DFT results

| Formula | Symmetry | System | Theory | Remark | Result |
|---|---|---|---|---|---|
| Bi11 Lu1 O42 Te4 W4 | P1 | neutral O-site vacancy, O-rich | r2SCAN+U | - | E_f 1.5 eV |
| As4 Mg2 Si1 Sn1 | I4̄ | - | DD-r2SCANH with spin-orbit coupling | - | difference between the lowest direct and fundamental band gaps (E_dir − Eg) in DD-r2SCANH 0.00 eV |
| Hf2W3Al | R-3m | (21-31) surface | r2SCAN | - | surface energy γ 2.8 J/m^2 |
| Cl4 Ga1 I5 Sn3 | P3̄ | - | a fit to the RPA's screening (on r2SCAN's bands) | - | inverse screening length 1.13 Å⁻¹ |
| Er5Pd2Au | P4/ncc | species: N2 O2 | r2SCAN | - | energy released on N₂ uptake 8.16 eV per molecule; N₂ mass uptake (step 1) 1.1 %; energy released on O₂ uptake 13.12 eV per molecule; O₂ mass uptake (step 1) 1.9 % |
| Er4Mg3Si2 | Cmmm | (130) surface | r2SCAN | - | surface energy γ 1.1 J/m^2 |
| Al2 Ir3 Li2 Ru3 Sn3 Ta5(401̄) surface | C2 | - | r2SCAN | may be polar | surface energy γ 2.5 J/m^2 |
| NiSn | Cmcm | - | r2SCAN | - | magnetic moment 0.0 μB per atom |
| TiWFe4BeSi | I41md | - | HSE06 | - | computed energy band gap 1.1 eV |
| BaPb6Cu2S8 | P4332 | - | HSE06 | - | computed minimum direct energy gap 1.67 eV |
| Mn1 Os2 | P2/m | - | r2SCAN | - | computed energy band gap 0.0 eV |
| pyrochlore Gd₂Pd₂O₇(110) surface | - | - | r2SCAN | - | ionisation energy 5.6 eV |